Computed values

When the reaction Hf(N(CH3)2)3(NH2)(Cp)* → Hf(N(CH3)2)3(Cp)* + NH2* on Hf/N-terminated HfN(100) is calculated with r²SCAN+rVV10//rev-vdW-DF2 (remark: the same calculation in rev-vdW-DF2 missed its lab check; only an estimate, as no saddle converged), the activation energy (Ea) relative to the adsorbed reactant state is 0.95 eV. When Cl loss from cyclo[C(CH₂CH₃)(SiCl₂)CHCHCHCH]* to the surface, giving cyclo[C(CH₂CH₃)(SiCl)CHCHCHCH]* + Cl*, on Co/Si-terminated CoSi₂(110) is calculated with RPBE//rev-vdW-DF2, the activation energy (Ea) relative to the adsorbed reactant state is 0.22 eV. When the dissociation of adsorbed MoOCl₄ into adsorbed MoCl₄ and O on CH₃-precovered Mo(321) (7.2 CH₃ per nm²) (slab cell with a surface area of 1.11 nm²) is calculated with optB88-vdW//rev-vdW-DF2 (remark: the same calculation in rev-vdW-DF2 missed its lab check on clean surfaces' barriers; the layer rearranges into a higher form than its reference, and a lower one may exist; the barrier may be too high, as the path starts above the reactants' lowest state; the search may have missed a lower arrangement of the layer), the activation energy (Ea) relative to the adsorbed reactant state is 1.50 eV. We ran rev-vdW-DF2 on the reaction PtCl2(CO)2* → PtCl2(CO)* + CO* on Si-terminated PtSi(011) (axes b < a < c) precovered with 17.7 Pt per nm² (slab cell with a surface area of 1.58 nm²) (remark: this method missed its lab check on clean surfaces' barriers; the surface itself rearranges; an adsorbed state may be short-lived) and found that its activation energy (Ea) relative to the adsorbed reactant state is 0.01 eV. When the reaction RuCp2* → Ru(cyclo[CCHCHCHCH])(Cp)* + H* on Ru(10-15) precovered with 8.9 CO per nm² (slab cell with a surface area of 1.69 nm²) is calculated with r²SCAN+rVV10//rev-vdW-DF2 (remark: the same calculation in rev-vdW-DF2 missed its lab check on clean surfaces' barriers; an adsorbate's ring lies on the surface, and has nearly left its metal), the activation energy (Ea) relative to the adsorbed reactant state is 1.05 eV. When the reaction Rh(cyclo[CCH2CH2CHCHCH2CH2CH])(EtCp)* → Rh(EtCp)* + cyclo[CCH2CH2CHCHCH2CH2CH]* on Rh(100) is calculated with optB88-vdW//rev-vdW-DF2 (remark: the same calculation in rev-vdW-DF2 missed its lab check; an adsorbate's ring lies on the surface, and has nearly left its metal; a much lower path may exist; DFT didn't follow the whole path; the saddle is mainly another motion than the bond's breaking), the activation energy (Ea) relative to the adsorbed reactant state is 1.75 eV. We ran rev-vdW-DF2 on the reaction Ir(MeCp)(chd)* → Ir(cyclo[CH2CHCHCHCHCH])(MeCp)* + H* on Ir(211) precovered with 7.7 NH per nm² (1.82 nm² cell, chd: 1,3-cyclohexadiene) (remark: this method missed its lab check on clean surfaces' barriers; an adsorbate's ring lies on the surface, and has nearly left its metal; the barrier may be far too high, as the path may not begin at the reactant's lowest pose; the barrier may be too low, as DFT didn't follow the whole path; DFT didn't follow the whole path) and found that its activation energy (Ea) relative to the adsorbed reactant state is 1.64 eV. When the reaction AlH2(Me-amd)* → AlH(Me-amd)* + H* on Al/Ru-terminated RuAl(110) (Me-amd: N,N'-dimethylacetamidinate) is calculated with RPBE//rev-vdW-DF2 (remark: the top lies below the separated reactants or products), the activation energy (Ea) relative to the adsorbed reactant state is 0.08 eV and the Ea,app (from the gas-phase reactant) is -2.98 eV. We ran rev-vdW-DF2 on the reaction CuCl* → Cu* + Cl* on Al/Cu-terminated θ-CuAl2(101) (remark: this method missed its lab check; it probably has a faster way to split) and found that its activation energy (Ea) relative to the adsorbed reactant state is 0.07 eV and its Ea,app (from the gas-phase reactant) is -3.41 eV. When SiH₂I₂(ads) → SiH₂I(ads) + I(ads) on Si-terminated IrSi(011), axes b < a < c, at an Cl precoverage of 8.9 nm⁻² (slab cell with a surface area of 1.57 nm²) is calculated with r²SCAN+rVV10//rev-vdW-DF2 (remark: the same calculation in rev-vdW-DF2 missed its lab check on clean surfaces' barriers; it may split as it lands; DFT didn't follow the whole path), the activation energy (Ea) relative to the adsorbed reactant state is 0.57 eV. We ran RPBE//rev-vdW-DF2 on the reaction RhCl(CO)2* → Rh(CO)2* + Cl* on Si-terminated MnP-type RhSi(011) (axes b < a < c) precovered with 7.6 Cl per nm² (slab cell with a surface area of 1.58 nm²) (remark: the layer rearranges into a higher form than its reference, and a lower one may exist; an adsorbed state may be short-lived; the reactant is unbound in this method, so this means little; the top lies below the separated reactants or products) and found that its activation energy (Ea) relative to the adsorbed reactant state is -0.02 eV. When the dissociation of adsorbed Al(CH₃CH(CH₂)CH₃)3Cl into adsorbed Al(CH₃CH(CH₂)CH₃)3 and adsorbed Cl on Al-terminated D0₂₃-ZrAl₃(110) is calculated with r²SCAN+rVV10//rev-vdW-DF2 (remark: the same calculation in rev-vdW-DF2 missed its lab check; a reactant or product has no intact minimum), the activation energy (Ea) relative to the adsorbed reactant state is 0.50 eV. When the reaction Ti(N(CH3)2)2Cl2* → Ti(CH3NCH2)(N(CH3)2)Cl2* + H* on Si-terminated C54-TiSi2(111) precovered with 13.9 H per nm² (1.36 nm² cell) is calculated with r²SCAN+rVV10//rev-vdW-DF2 (remark: the same calculation in rev-vdW-DF2 missed its lab check on clean surfaces' barriers; the surface itself rearranges; may include a further rebuilding of the surface), the activation energy (Ea) relative to the adsorbed reactant state is 1.45 eV and the Ea,app (from the gas-phase reactant) is 0.76 eV. When the elementary step cyclo[C(CHO)CHCHCHCH]* → cyclo[C(CO)CHCHCHCH]* + H* on the Pt(111) surface is calculated with optB88-vdW//rev-vdW-DF2 (remark: the same calculation in rev-vdW-DF2 missed its lab check), the activation energy (Ea) relative to the adsorbed reactant state is 0.57 eV. When the reaction SiH3CH3* → CH3* + SiH3* on Ru/Si-terminated CsCl-type RuSi(110) precovered with 3.1 PF3 per nm² (slab cell with a surface area of 0.97 nm²) is calculated with rev-vdW-DF2 (remark: this method missed its lab check on clean surfaces' barriers; it may split as it lands; the surface itself rearranges), the activation energy (Ea) relative to the adsorbed reactant state is 1.23 eV. We ran optB88-vdW//rev-vdW-DF2 on the reaction SiCH3* → CH3* + Si* on Ni/Si-terminated NiSi(010) (axes b < a < c) (remark: the same calculation in rev-vdW-DF2 missed its lab check) and found that its activation energy (Ea) relative to the adsorbed reactant state is 0.92 eV. We ran RPBE//rev-vdW-DF2 on breakdown of Ti(C₆H₆)₂ already adsorbed on N/Ti-terminated TiN(100) into Ti(C₆H₆)* and C₆H₆* (remark: the path may rise further; only an estimate, as no saddle converged; the reactant is unbound in this method, so this means little) and found that its activation energy (Ea) relative to the adsorbed reactant state is 1.82 eV. When the reaction AlH(Cp)* → AlH* + (Cp)* on Al/Cu-terminated η2-CuAl(001) (axes b < c < a) is calculated with r²SCAN+rVV10//rev-vdW-DF2 (remark: the same calculation in rev-vdW-DF2 missed its lab check), the activation energy (Ea) relative to the adsorbed reactant state is 0.31 eV. When Si₂H₆* dissociation to 2 SiH₃* on Mo₃Si(110) (Si-terminated) with a preadsorbed CO coverage of 3.0 nm⁻² (slab cell with a surface area of 1.35 nm²) is calculated with optB88-vdW//rev-vdW-DF2 (remark: the same calculation in rev-vdW-DF2 missed its lab check on clean surfaces' barriers; an adsorbate has partly split), the activation energy (Ea) relative to the adsorbed reactant state is 0.13 eV. When Si₂H₆* dissociation to 2 SiH₃* on NbSi₂(10-12) (Si-terminated) with a preadsorbed CH₃O coverage of 7.8 nm⁻² (slab cell with a surface area of 1.53 nm²) is calculated with optB88-vdW//rev-vdW-DF2 (remark: the same calculation in rev-vdW-DF2 missed its lab check on clean surfaces' barriers; the surface itself rearranges; an adsorbed state may be short-lived; it may split as it lands; the barrier may be too low, as DFT didn't follow the whole path), the activation energy (Ea) relative to the adsorbed reactant state is 2.88 eV. When cleavage of nitrogen from surface-bound HCN, with CH and N both staying adsorbed, on NiAl(100) terminated by aluminum is calculated with r²SCAN+rVV10//rev-vdW-DF2 (remark: the same calculation in rev-vdW-DF2 missed its lab check), the activation energy (Ea) relative to the adsorbed reactant state is 1.37 eV and the Ea,app (from the gas-phase reactant) is -1.20 eV. We ran RPBE//rev-vdW-DF2 on the SiH₃CH₃* → CH₃* + SiH₃* step on Si-terminated tetragonal-phase MoSi₂(112) at an O pre-coverage of 12.1 nm⁻² (slab cell with a surface area of 1.24 nm²) (remark: the surface itself rearranges; the layer has a lower arrangement that the search missed; may include a further rebuilding of the surface; only an estimate, as no saddle converged) and found that its activation energy (Ea) relative to the adsorbed reactant state is 1.79 eV. When SiH₄* → SiH₃* + H* on Si-terminated TaSi₂(10-12) with 11.8 Si/nm² preadsorbed (slab cell with a surface area of 1.53 nm²) is calculated with optB88-vdW//rev-vdW-DF2 (remark: the same calculation in rev-vdW-DF2 missed its lab check on clean surfaces' barriers), the activation energy (Ea) relative to the adsorbed reactant state is 0.63 eV, the activation barrier for the back reaction starting from separately adsorbed products is 1.70 eV and the Ea,app (from the gas-phase reactant) is 0.25 eV. When Ni(CH₂CHCH₂)₂* → Ni(CH₂CHCH₂)(CH₂CHCH)* + H* on NiSi₂(111), Si-terminated, 2.6 N(CH₃)₂ nm⁻² precoverage (slab cell with a surface area of 1.15 nm²) is calculated with r²SCAN+rVV10//rev-vdW-DF2 (remark: the same calculation in rev-vdW-DF2 missed its lab check on clean surfaces' barriers), the activation energy (Ea) relative to the adsorbed reactant state is 1.23 eV, the Ea,app (from the gas-phase reactant) is -1.13 eV and the ΔETS relative to the clean surface (gas-phase reference for both) is 0.66 eV.